| crystal | case | functional | remark | result |
|---|---|---|---|---|
| a-SiO2 with a surface OH coverage of 4.1 per nm² | reaction OH* + AcOH → OAc* + H2O (AcOH = acetic acid), 1.45 nm² supercell, gas pressure 10 Pa | transition-state theory on rev-vdW-DF2//r2SCAN+rVV10 | this method missed its lab check on sticking probabilities; one patch of a glass that a learned potential made; the slab has a lower form | Arrhenius activation energy of the reaction from the adsorbed state (250 °C) 1.00 eV; log10 of the rate constant of the reaction from the adsorbed state in s⁻¹ (250 °C) 2.6; log10 of the reverse rate constant in s⁻¹ (250 °C) 6.8; log10 of the reaction probability per collision (250 °C) -6.1 |
| amorphous Al2O3 with 7.2 OH per nm², carrying the product of MoF6 → MoF5* + F* (with one of the surface's O pulled off it and onto the Mo in the product's settled form, so that the unit has no bond to the surface) | reaction MoOF5* + H2 → MoHOF4* + HF, 1.11 nm² supercell, gas pressure 10 Pa | transition-state theory on ωB97M-V//r2SCAN+rVV10 | not checked against measurements; one patch of a glass that a learned potential made; the precursor's own reaction is doubtful; the slab has a lower form | Arrhenius activation energy of the reaction from the adsorbed state (250 °C) 1.73 eV; log10 of the rate constant of the reaction from the adsorbed state in s⁻¹ (250 °C) -5.7; log10 of the reverse rate constant in s⁻¹ (250 °C) 1.7; Arrhenius activation energy of desorption of the gaseous product (250 °C) 0.32 eV; log10 of the rate constant of desorption of the gaseous product in s⁻¹ (250 °C) 12.6; log10 of the reaction probability per collision (250 °C) -19.0 |
| bare W(110) | reaction [C5H7O2]* + HfCp2Me2 → Me* + [C5H7O2]Hf(C5H5)2Me* (HfCp2Me2 = bis(cyclopentadienyl)dimethylhafnium) at a full inhibitor layer of acetylacetone (enol) (bound by Hacac → C5H7O2* + ½ H2; 2.7 per nm²), 1.48 nm² cell, gas at 10 Pa | transition-state theory on rev-vdW-DF2//r2SCAN+rVV10 | not checked against measurements; an unconfirmed saddle; with estimated vibrations | Arrhenius activation energy of the reaction from the adsorbed state (250 °C) 2.14 eV; log10 of the rate constant of the reaction from the adsorbed state in s⁻¹ (250 °C) -10.6; log10 of the reverse rate constant in s⁻¹ (250 °C) -2.9; log10 of the reaction probability per collision (250 °C) -24.1 |
| clean (0001) surface of ruthenium | reaction Ru(EtCp)2 → C14H17Ru* + H* (by C-H scission; Ru(EtCp)2 = bis(ethylcyclopentadienyl)ruthenium) at a full inhibitor layer of ethanol (bound by EtOH → C2H5O* + ½ H2; 5.7 per nm²), less one molecule per cell,, 1.57 nm² supercell, gas pressure 10 Pa | transition-state theory on optB88-vdW//r2SCAN+rVV10 | not checked against measurements; an unconfirmed saddle; the inhibitors move aside, over an unknown barrier; with estimated vibrations | Arrhenius activation energy of the reaction from the adsorbed state (250 °C) 0.85 eV; log10 of the rate constant of the reaction from the adsorbed state in s⁻¹ (250 °C) 4.7; log10 of the reverse rate constant in s⁻¹ (250 °C) 9.8; log10 of the reaction probability per collision (250 °C) -6.2 |